Simulation summary

When Tc3 Th5 in P6$_{3}$/mcm, no. 193 is calculated with r²SCAN+rVV10, the net moment is 0.00 μB per atom.
We ran r²SCANh on Rb2SiSb2 in Ibam and found that its net moment is 0.00 μB per atom.
We ran HSE06 on Be1 Ge2 N4 Zn1 in Pc, no. 7 and found that its net moment is 0.00 μB per atom.
We ran r²SCAN+rVV10 on Ca4 Mg1 O5 in I4, no. 79 and found that its net moment is 0.00 μB per atom.
When Hf5 Si3 in P6$_{3}$/mcm, no. 193 is calculated with PBEsol, the net moment is 0.00 μB per atom.
We ran r²SCAN+rVV10 on Zn4Te3Se in Pmm2 and found that its net moment is 0.00 μB per atom.
We ran r2SCAN on Ca2 O8 Te3 in C2/c, no. 15 and found that its net moment is 0.00 μB per atom.
We ran r²SCAN+U on B5 Co1 O10 Yb1 in P2$_{1}$/c, no. 14 (remark: the magnetic order is undecided) and found that its net moment is 0.00 μB per atom.
We ran r2SCAN on Al1 Cu1 Ni6 in Fm-3m, no. 225 and found that its net moment is 0.36 μB per atom.
When Ca3 Ga2 O6 in I4/mmm, no. 139 is calculated with PBEsol, the net moment is 0.00 μB per atom.
When Ag1 N2 P1 in I-42d, no. 122 is calculated with HSE06, the net moment is 0.00 μB per atom.
When Zr2SbP in P63/mmc is calculated with r2SCAN, the net moment is 0.00 μB per atom.
We ran r²SCAN+U on Ge1 In7 O28 V8 in P1, no. 1 and found that its net moment is 0.00 μB per atom.
When CaIr2GaSi in P4/nmm is calculated with r2SCAN, the net moment is 0.00 μB per atom.
When KYTe2 in R-3m is calculated with r²SCAN+rVV10, the net moment is 0.00 μB per atom.
We ran r2SCAN on AuBe5-type ZrNi5 in F-43m and found that its net moment is 0.26 μB per atom.